NbWS$_4$, sheet, +2% in-plane uniaxial strain perpendicular to the shortest lattice vector, other dimensions fixed by DFT (PBEsol) -> calculated VBM–CBM gap 0.00 eV
Cd$_2$MgS$_2$Se (space group P3m1) by PBE0@PBE -> calculated VBM–CBM gap 2.59 eV